Crystal	Symmetry	Case	Method	Remark	⁶³Cu anisotropic hyperfine constant b (A∥ = a + 2b) [MHz]
zincite (ZnO)	-	S<sub>O</sub>-Cu<sub>Zn</sub> associate, charge +1, spin 1, about Cs symmetry, nucleus: Cu with 3 O at 1.88 to 1.90 Å and 1 S at 2.24 Å, part of the defect and with the most spin	DD-PBE0 on HSE06 geometries	transition-metal guests' couplings missed their lab check; the orbital term is left out, and may be large	-43.7
α-quartz SiO<sub>2</sub>	-	Cu<sub>i</sub>-Hf<sub>Si</sub> associate, charge 0, spin 1/2, about C1 symmetry, nucleus: Cu with 2 O at 2.14 to 2.17 Å and 1 Hf at 2.61 Å, part of the defect and with the most spin	PBEsol on HSE06 geometries	transition-metal guests' couplings missed their lab check; this charge is never the stable one; the orbital term is left out, and may be large	20.6
tetragonal HfSiO<sub>4</sub>	No. 141	Cu<sub>Hf</sub> center, charge -1, spin 1, about C2v symmetry, nucleus: Cu with 6 O at 1.99 to 2.18 Å, part of the defect and with the most spin	HSE06	transition-metal guests' couplings missed their lab check; the orbital term is left out, and may be large	26.0
sapphire (Al<sub>2</sub>O<sub>3</sub>)	-	Cu<sub>i</sub>-Ga<sub>Al</sub> associate, charge 0, spin 1/2, about C3 symmetry, nucleus: Cu with 1 Ga at 2.10 Å, 6 O at 2.12 to 2.17 Å and 1 Al at 2.28 Å, part of the defect, 2.1 Å from the atom with the most spin	DD-PBE0 on HSE06 geometries	transition-metal guests' couplings missed their lab check; this charge is never the stable one; the orbital term is left out, and may be large	82.9